First-principles data

amorphous InGaZnO4, Zn atom (bonded to 5 O; to 4 O without the defect; 2.74 Å from the defect) at interstitial H (charge -1; as a hydroxyl; nearest metals Ga at 2.5 Å, Zn at 2.7 Å, In at 3.0 Å, In at 3.2 Å and Zn at 3.6 Å) / r2SCAN meta-GGA (remark: such values missed their lab check; a learned potential made the glass; metals trap two of the electrons, and in HSE06 such forms are almost never as stable as charge +1; includes a lasting rearrangement of the glass) / quadrupole coupling C_Q of ⁶⁷Zn: 20.1 MHz / field-gradient asymmetry η: 0.43